Compound  Symmetry  System  Functional  Remark  Result
kesterite-type copper zinc germanium sulfide  -  -  PET-MAD-S 1.6 (machine-learned potential)  -  polycrystalline shear modulus in the Voigt-Reuss-Hill approximation 32.15 GPa; Young's modulus E in the Hill approximation 84.48 GPa; stiffness matrix element C11 100.3 GPa; stiffness matrix element C12 62.67 GPa; stiffness matrix element C13 63.40 GPa; stiffness matrix element C33 101.0 GPa
ordered CdSe$_{0.5}$Te$_{0.5}$  #129  [100] axis strained uniaxially by +3%  WC  -  DOS near E$_F$ (about ±0.2 eV) 0.376 states/eV per atom
Ir5Au  Cmmm  +2% biaxial strain in the (100) plane, other dimensions held  r²SCAN  -  mean nearest-neighbour (NN) spacing 2.710 angstrom; distance from gold to the closest atom in its first coordination shell 2.774 angstrom; maximum first-shell Au–neighbour separation r$_{max}$ 2.863 angstrom
antimony triiodide  #162  -  r2SCAN+rVV10  -  stiffness matrix element C33 19.03 GPa; stiffness matrix element C44 4.14 GPa; polycrystalline Poisson's ratio ν (Hill average) 0.266
GdScCu$_4$  #11  -  HSE  -  net magnetic moment μ 1.25 μB/atom
Ba$_3$ScPt$_4$  #123  -  mBEEF  doubtful: it includes the strain energy of another functional's geometry  formation enthalpy -0.77 eV/atom
Zr2IrNiGe4  Pm  -  r²SCAN  -  cell parameter a 5.833 angstrom; lattice parameter b 3.764 angstrom; c lattice constant 6.304 angstrom; density 8.685 g/cm^3; mean nearest-neighbour (NN) spacing 2.507 angstrom; interaxial angle β in the conventional cell 90.03 deg
NiSiS  Pca21  -  MACE-MPA-0 (machine-learned potential)  -  formation enthalpy -0.33 eV/atom